## AlTi₂ [I4/mcm]
DFT (PBEsol) results
volume: 16.7 Å³ per atom

## La₂Pt [I4/mcm]
DFT (PBEsol) results
elastic constant C33: 59.38 GPa
elastic constant C44: 12.59 GPa
Drude plasma energy (mean over directions): 3.383 eV
Drude plasma energy (in the basal plane): 3.011 eV
Drude plasma energy (along c): 4.026 eV
resistivity times mean free path, ρλ (mean over directions): 16.44 10⁻¹⁶ Ω m²